At the r2SCAN+SOC level, trigonal CSi11 (P3m1) shows a mean atomic volume of 19 A^3/atom.